Calculated properties

| Crystal | Symmetry | System | Method | Remark | Result |
|---|---|---|---|---|---|
| HfTi5N6 | P-6m2 | - | AM05 | doubtful: it includes the strain energy of another functional's geometry | enthalpy of formation -1.96 eV/atom |
| TiGeO4 | F-43m | - | PBEsol | - | atomic volume 23.0 Å^3/atom |
| RuPt | P-6m2 | - | WC | - | computed bandgap energy 0.00 eV |
| ordered In0.5Al0.5N | P-4m2 | - | r2SCAN | doubtful: it includes the strain energy of another functional's geometry | E − E(Pmn21) 7.36 meV atom⁻¹ |
| Ta4Co2C | Fd-3m | - | PBE | - | total magnetic moment per atom 0.26 Bohr magnetons per atom |
| KCr3O8 | C2/m | +2% uniaxial strain along [001], other dimensions held | PBEsol | doubtful: the gap is so narrow that the bands may be inverted | hole effective mass (harmonic mean over directions) 2.405 m_e |
| Pb2ZrHfO6 | P4mm | - | LDA | - | effective mass of electrons 0.32 m_e |
| magnesium metavanadate (MgV2O6) | C2/m | -0.8% uniaxial strain along [100] | PBEsol | - | hole effective mass (harmonic mean over directions) 3.686 m_e; strain energy 0.117 meV atom⁻¹; stress along the uniaxial loading direction (positive for tension) -0.190 GPa |
| La2Se2HI | Pmm2 | - | MACE-MPA-0+D3(BJ) (machine-learned potential) | without LO-TO splitting | maximum zone-center phonon frequency (no LO-TO splitting) 1171 1/cm |
| Cd2PI | R3m | -1.5% biaxial strain in the (0001) plane, other dimensions held | PBE+D3(BJ) | - | ⟨d_NN⟩ 2.589 Å; shortest Cd nearest-neighbour distance 2.448 Å; longest Cd bond length in the first coordination shell 2.489 Å |
| GaB3N2P2 | Pmm2 | at 4 GPa | optB86b-vdW | - | effective mass of electrons 0.45 m_e |
| Hf2SnSiO8 | P-1 | +1% biaxial strain in the (010) plane | WC | doubtful: it includes the strain energy of another functional's geometry | strain energy 2.489 meV atom⁻¹ |